Computed values

- vacant O site near the interface between SiO$_2$ and relaxed Si$_{0.25}$Ge$_{0.75}$(001), 0.0 Å from interface 1 on the amorphous SiO$_2$ side: DFT-r2SCAN (remark: one site in one model; one charge is only metastable; the same calculation in HSE06 missed its lab check) transition level above valence band of Si0.25Ge0.75 (0/-1) 3.03 eV, transition level above valence band of Si0.25Ge0.75 (0/-2) 1.94 eV, transition level above valence band of Si0.25Ge0.75 (-1/-2) 0.86 eV